Calculated properties

HSE06+D3(BJ) gives an Hf2=O• dangling bond near the a-HfO2/1L MoS2 interface (1.4 Å into the amorphous HfO2 from interface 2, total charge 0, reaction: O-H + H′2 → O-H′ + HH′) (remark: one path at one site in one model; not checked against measurements) an initial-state energy relative to the isolated neutral passivated site and gas-phase H2 of 0.09 eV, a relative energy of the transition structure (zero: neutral passivated defect alone + gaseous H2) of 1.40 eV and an energy of the final configuration relative to an isolated uncharged passivated centre and one H2 molecule in vacuum of 0.06 eV.
RPBE predicts that a Si DB backed by three C atoms near the 4H-SiC(11-20)/SiO2 interface (0.8 Å into the 4H-SiC from interface 1, total charge 0, reaction: Si-H + H′2 → Si-H′ + HH′) (remark: one path at one site in one model; an end point may not be fully relaxed; the same calculation in HSE06 missed its lab check) has an initial-state energy relative to the isolated neutral passivated site and gas-phase H2 of 0.32 eV and a relative energy of the transition structure (zero: neutral passivated defect alone + gaseous H2) of 2.91 eV.
r2SCAN predicts that a Ga dangling bond with two As and one O back-bond near the Al2O3/cation-terminated In0.5Ga0.5As(001) interface (0.5 Å into the In0.5Ga0.5As from interface 1, the upper cation-terminated (001) face of In0.5Ga0.5As against Al2O3, total charge 0, reaction: Ga-H + H′2 → Ga-H′ + HH′) (remark: one path at one site in one model; not checked against measurements) has an initial-state energy relative to the isolated neutral passivated site and gas-phase H2 of -0.02 eV, a relative energy of the transition structure (zero: neutral passivated defect alone + gaseous H2) of 1.31 eV and an energy of the final configuration relative to an isolated uncharged passivated centre and one H2 molecule in vacuum of -0.01 eV.